r2SCAN+rVV10 gives trigonal iron thiogallate (#164) a calculated monolayer energy gap of 0.71 eV and a calculated smallest direct gap of the isolated layer of 0.77 eV. hybrid DFT (HSE06) gives the Sn_Si-Mg_Si complex in quartz (silicon(IV) oxide) (#154) (remark: the host may rearrange around Mg_Si–Sn_Si(0); the host may rearrange around Mg_Si(0)) a binding energy of the complex (positive if bound) for neutral defects of 1.44 eV. r2SCAN with HSE06 band edges predicts that N on Se's site in Al2GeSe (I-42d) (in the growth that favours it most) has a formation energy ΔE_f with the Fermi level at the center of the bandgap of 2.08 eV. r2SCAN with HSE06 band edges gives a Ge_P center in trigonal AlSiP (#156) (1c site (2/3, 1/3, 0.42)) an emission FWHM at room temperature for electron capture in charge state 0 of 0.22 eV. DFT (r2SCAN) gives a rhombohedral calcium zirconium phosphate(01-12) slab (#148) (P-terminated, with O beneath) a calculated E_gap at the surface of 3.81 eV. r2SCAN with HSE06 band edges predicts that a W_Ga center in gallium mononitride (remark: further charges may be stable) has an emission FWHM at room temperature for electron capture in charge state +3 of 0.51 eV. DFT (r2SCAN) gives a Ta2AlC MAX phase(10-11) slab (C-terminated, with Al beneath) a WF of 4.52 eV. r2SCAN+rVV10 predicts that monoclinic SnIrSe4 (#12) has an E_exfol of 25.8 meV Å⁻², an energy per atom required to isolate a layer from the bulk of 106 meV atom⁻¹, an E_exf (lower-energy stacking) of 31.9 meV Å⁻², a density of states D(E_F) of the free-standing layer of 0.63 per eV per atom and a monolayer work function of 5.97 eV. r2SCAN with HSE06 band edges predicts that a Sm_Ca center in triclinic Ca4TiN4 (#2) (Wyckoff position 2i (0.27, 0.52, 0.93), at the chemical potential limit that most favours the defect) has a formation energy ΔE_f with the Fermi level at the center of the bandgap of -0.49 eV. PBE0 gives S on O's site next to interstitial Cu in monoclinic HfO2 (P21/c) (remark: a level of S_O–Cu_i may be missing) a binding energy of the complex (positive if bound) for S_O^{+2} + Cu_i^{+2} → (S_O–Cu_i)^{+4} of -0.54 eV, a binding energy of the complex (positive if bound) for S_O^{0} + Cu_i^{+2} → (S_O–Cu_i)^{+2} of 0.50 eV, a binding energy of the complex (positive if bound) for S_O^{0} + Cu_i^{+1} → (S_O–Cu_i)^{+1} of 0.79 eV and a binding energy of the complex (positive if bound) for S_O^{0} + Cu_i^{-1} → (S_O–Cu_i)^{-1} of 0.96 eV. r2SCAN with HSE06 band edges predicts that a Tm_Au center in rhombohedral AuOF (#148) has a zero-phonon transition energy for electron capture by the q = +1 defect of 2.39 eV, a lattice relaxation energy for electron capture by the +1 charge state of 0.16 eV, an average phonon energy ⟨ħω⟩ for electron trapping at a defect of charge +1 of 49 meV, a classical CC-diagram barrier to nonradiative electron trapping by a defect of charge +1 of 8.00 eV, a PL peak position for radiative electron capture by the +1 charge state of 2.23 eV and an emission FWHM at room temperature for electron capture in charge state +1 of 0.24 eV. r2SCAN+rVV10 with HSE06 band edges gives a Va_As center in monoclinic K2AgAs3Se6 (#14) (Wyckoff position 4e at (0.39, 0.17, 0.51)) (remark: further charges may be stable) a (+1/-1) charge transition level above the VBM of 0.81 eV, a (+1/-1) charge transition level below the CBM of 1.32 eV, a (-1/-3) charge transition level above the VBM of 1.38 eV and a (-1/-3) charge transition level below the CBM of 0.76 eV. hybrid DFT (HSE06) gives a Li_Mg center in chalcopyrite MgSnSb2 a (0/-1) charge transition level above the VBM of 0.02 eV and a (0/-1) charge transition level below the CBM of 1.00 eV. DFT (r2SCAN) predicts that the (013) surface of SrAu2P4 (Fddd) (ending in half a plane of SrAu2 over P, from the bulk band edges) has an ionization potential of 4.03 eV. hybrid DFT (HSE06) predicts that Ga on Be's site in KBePO4 (Pna21) has a (+1/-1) charge transition level above the VBM of 4.83 eV and a (+1/-1) charge transition level below the CBM of 2.38 eV. r2SCAN+rVV10 with HSE06 band edges gives a Va_Mg center in rhombohedral MgCdTe2 (#160) (at the chemical potential limit most favorable to the defect) a formation energy ΔE_f with the Fermi level at the center of the bandgap of 1.38 eV. hybrid DFT (HSE06) gives a monoclinic Cd2Si2AsP3(11-1) slab (#5) (P-terminated, with Cd beneath, from the bulk band edges) an electron affinity χ of 3.71 eV. DFT (r2SCAN) gives a hexagonal ThRhGa(10-10) slab (#189) (Th-terminated, with Rh beneath) a surface energy per unit area of 1.51 J m-2. DFT (r2SCAN) predicts that a tetragonal Hg2Cd(101) slab (#139) (Cd-terminated, with Hg beneath and, on the other side, Hg-terminated, with Hg beneath) has a mean surface energy γ of 0.41 J m-2 and a half the trace of the mean surface stress tensor (tensile positive) of 0.3 N/m. DFT (r2SCAN) gives the (100) surface of Bi2MoO6 (Pca21) (ending in O (out of 3 O) over 2 O (out of 3 O) and O) a tensile surface stress τ averaged over in-plane directions of 0.3 N/m. DFT (r2SCAN) predicts that SrBiO3 (C2/m) has a Bi–O nearest-neighbor distance of 2.12 Å and a Sr–O nearest-neighbor distance of 2.50 Å. DFT (r2SCAN) predicts that triclinic copper(II) hexafluorozirconate (#2) has an E_hull of 44 meV atom⁻¹, a cohesive energy per atom of 5.03 eV/atom and a mass density of 3.90 g/cm^3. r2SCAN+U gives a monoclinic La4Ti5Si4O22(010) slab (#12) (terminated by a half-occupied layer of Ti2O12, with La4Ti3Si4O10 beneath) an on-site magnetic moment μ of the outermost Ti atoms of 0.48 Bohr magnetons. r2SCAN+rVV10 with HSE06 band edges predicts that a Te_Sb center in α-trimagnesium diantimonide has a (+1/0) charge transition level above the VBM of 0.62 eV and a (+1/0) charge transition level below the CBM of 0.00 eV.